Within r2SCAN on HSE06 geometries, the point defect Rh<sub>Al</sub> in alpha-Al<sub>2</sub>O<sub>3</sub> [R-3c] (charge +2, spin 1, about C1 symmetry, nucleus: O with 3 Al at 1.91 to 2.08 Å and 1 Rh at 1.94 Å, 1.94 Å from the atom with the most spin) is found to have an e²qQ/h for ¹⁷O of -4.11 MHz and a ∫(ρ↑ − ρ↓) dV over the atom's Voronoi cell of 0.081 electrons.
Within r2SCAN on HSE06 geometries, a Si<sub>Zr</sub>-Ca<sub>Zr</sub> pair in baddeleyite (ZrO<sub>2</sub>) (charge -1, spin 1/2, about C1 symmetry, nucleus: O with 3 Zr at 2.03 to 2.14 Å, 2.73 Å from the atom with the most spin) (remark: this charge is never the stable one) is found to have an e²qQ/h for ¹⁷O of -0.38 MHz and a ∫(ρ↑ − ρ↓) dV over the atom's Voronoi cell of 0.035 electrons.
An Y<sub>Hf</sub>-Ti<sub>Hf</sub> pair in zircon-type HfSiO<sub>4</sub> (charge 0, spin 1/2, about C1 symmetry, nucleus: O with 1 Si at 1.67 Å, 1 Ti at 2.18 Å and 1 Y at 2.33 Å, with the most spin) was studied in r2SCAN on HSE06 geometries, where its e²qQ/h for ¹⁷O equals -6.61 MHz and its ∫(ρ↑ − ρ↓) dV over the atom's Voronoi cell equals 0.473 electrons.
A H<sub>i</sub>-La<sub>Hf</sub> pair in polar orthorhombic HfO<sub>2</sub> [Pca2<sub>1</sub>] (charge +1, spin 1/2, about C1 symmetry, nucleus: O with 3 Hf at 2.03 to 2.15 Å, 4.54 Å from the atom with the most spin) was studied in r2SCAN on HSE06 geometries (remark: a lower, rearranged state exists; the electron may be partly the host's own), where its e²qQ/h for ¹⁷O equals 1.27 MHz and its ∫(ρ↑ − ρ↓) dV over the atom's Voronoi cell equals 0.031 electrons.